Computed values

amorphous Al2O3 with 7.2 OH per nm², tricarbonyl(trimethylenemethane)ruthenium adsorbed on a full inhibitor layer of acetic acid (bound by AcOH + OH* → C2H3O2* + H2O; 5.4 per nm²), less one molecule per cell,, 1.11 nm² cell / transition-state theory on optB88-vdW//r2SCAN+rVV10 (remark: not checked against measurements; one patch of a glass that a learned potential made; the reference layer relaxed to a lower form; the slab has a lower form; with estimated vibrations) / decadic logarithm of the molecular desorption rate constant in s⁻¹ at 150 °C 9.7 / decadic logarithm of the molecular desorption rate constant in s⁻¹ at 250 °C 11.2 / decadic logarithm of the molecular desorption rate constant in s⁻¹ at 350 °C 12.2
amorphous SiO2 with 4.1 OH/nm², tetrakis(ethylmethylamido)hafnium adsorbed on a full inhibitor layer of (dimethylamino)trimethylsilane (bound by SiMe3(NMe2) + H* → SiC3H9* + C2H7N; 2.8 per nm²), less one molecule per cell,, lateral cell area: 1.45 nm² / transition-state theory on ωB97M-V//r2SCAN+rVV10 (remark: not checked against measurements; one patch of a glass that a learned potential made; the slab has a lower form; with estimated vibrations) / decadic logarithm of the molecular desorption rate constant in s⁻¹ at 150 °C 10.6 / decadic logarithm of the molecular desorption rate constant in s⁻¹ at 250 °C 12.5